{"formula": "β′-AuZn (110)", "case": "slab thickness = 9.0 Å", "xc": "r²SCAN", "remark": "doubtful: it includes the strain energy of another functional's geometry", "surface energy [J/m²]": 0.90}